Ag1 Au3 Sc1 (Cm) was studied in r2SCAN, where its worst-axis ρ<sub>0λ</sub> equals 18.2 ×10⁻¹⁶ Ω m².
Within r2SCAN, B2 V1 W2 (P4/mbm) is found to have a worst-axis ρ<sub>0λ</sub> of 19.0 ×10⁻¹⁶ Ω m².
Ca1 Ga4 Sc2 (Immm) was studied in r2SCAN, where its worst-axis ρ<sub>0λ</sub> equals 35.4 ×10⁻¹⁶ Ω m².
Within r2SCAN, Al3 Fe1 Hf2 (R-3m) is found to have a worst-axis ρ<sub>0λ</sub> of 16.4 ×10⁻¹⁶ Ω m² and a current spin polarisation P of 4 %.
Within r2SCAN, Bi1 Ga3 Pt4 Sr2 (P-4m2) is found to have a worst-axis ρ<sub>0λ</sub> of 59.9 ×10⁻¹⁶ Ω m².
Fe1 Pd4 Zn3 (P4/mmm) was studied in r2SCAN, where its worst-axis ρ<sub>0λ</sub> equals 16.3 ×10⁻¹⁶ Ω m².
Within r2SCAN, La4RuGa (C2/c) is found to have a worst-axis ρ<sub>0λ</sub> of 46.4 ×10⁻¹⁶ Ω m² and a current spin polarisation P of 18 %.
CrAm6Si2S14 (P3) was studied in r2SCAN, where its worst-axis ρ<sub>0λ</sub> equals 418 ×10⁻¹⁶ Ω m² and its current spin polarisation P equals 100 %.
V6MnFe (I4/mmm) was studied in r2SCAN, where its worst-axis ρ<sub>0λ</sub> equals 24.3 ×10⁻¹⁶ Ω m².
Within r2SCAN, Cu4 Zn3 (R-3) is found to have a worst-axis ρ<sub>0λ</sub> of 7.85 ×10⁻¹⁶ Ω m².
N5 Y6 (C2/m) was studied in r2SCAN, where its worst-axis ρ<sub>0λ</sub> equals 35.2 ×10⁻¹⁶ Ω m².
Within r2SCAN+U, Ca1 Fe1 Mn2 O10 Sr3 (I4mm) is found to have a worst-axis ρ<sub>0λ</sub> of 557 ×10⁻¹⁶ Ω m² and a current spin polarisation P of 100 %.
P1 Pd5 Sn1 (P4/mmm) was studied in r2SCAN, where its worst-axis ρ<sub>0λ</sub> equals 14.3 ×10⁻¹⁶ Ω m².
Hf6 In5 Mo1 (Cmmm) was studied in r2SCAN, where its worst-axis ρ<sub>0λ</sub> equals 23.4 ×10⁻¹⁶ Ω m².
Within r2SCAN+rVV10, Bi1 Cd1 Sb1 (C2) is found to have a worst-axis ρ<sub>0λ</sub> of 366 ×10⁻¹⁶ Ω m².
Ge4 La2 Pt1 Zn3 (P-4m2) was studied in r2SCAN, where its worst-axis ρ<sub>0λ</sub> equals 54.7 ×10⁻¹⁶ Ω m².
Within r2SCAN, Sc3Pd4In (R-3m) is found to have a worst-axis ρ<sub>0λ</sub> of 14.5 ×10⁻¹⁶ Ω m².
Within r2SCAN, Mg1 Pd6 Si4 (P-6m2) is found to have a worst-axis ρ<sub>0λ</sub> of 19.9 ×10⁻¹⁶ Ω m².
Co1 Fe6 Pd12 (R-3) was studied in r2SCAN, where its worst-axis ρ<sub>0λ</sub> equals 14.0 ×10⁻¹⁶ Ω m² and its current spin polarisation P equals 83 %.
Ge1 Mn1 Yb1 (P-62m) was studied in r2SCAN, where its worst-axis ρ<sub>0λ</sub> equals 185 ×10⁻¹⁶ Ω m².
La3PtAl3Ge2 (P-62m) was studied in r2SCAN, where its worst-axis ρ<sub>0λ</sub> equals 25.5 ×10⁻¹⁶ Ω m².
Ag5 La6 Rh1 (Cmmm) was studied in r2SCAN, where its worst-axis ρ<sub>0λ</sub> equals 19.1 ×10⁻¹⁶ Ω m².
Within r2SCAN, Al1 Ta1 Y1 (P4/nmm) is found to have a worst-axis ρ<sub>0λ</sub> of 82.2 ×10⁻¹⁶ Ω m².
La2 Mg1 Sn1 (P4/mmm) was studied in r2SCAN, where its worst-axis ρ<sub>0λ</sub> equals 30.7 ×10⁻¹⁶ Ω m².